DFT-HSE06 run on an adatom of Pt on free-standing monolayer GaSe (remark: such sites, shapes and spins missed their lab check) finished: Pt height above the top atomic layer in charge state -2 = 0.08 Å, Bader (QTAIM) charge of the Pt atom, q = -2 = -0.46 e